Calculations on TaZr2C2 [C2/c] with DFT (r2SCAN) yield a mean density of states in a window of roughly ±0.2 eV centred on EF of 0.354 states/eV per atom, a Voigt–Reuss–Hill shear modulus of 130.6 GPa, a Hill Young's modulus EH of 318.6 GPa, a Poisson's ratio νH in the Hill approximation of 0.220, an aggregate compressional wave velocity VP of 6.468 km s⁻¹ and a shear sound speed (polycrystalline) of 3.873 km s⁻¹.